Q: What does HSEsol give for a (100)-oriented surface of CdZn2Te3 (space group Cmc21) (6.6 Å thin film)?
A: The calculated smallest direct gap is 2.966 eV.

Q: What does HSE06 give for the (110) surface of Cd2SSe (space group I41/amd) (3.9 Å film)?
A: The calculated smallest direct gap is 1.846 eV.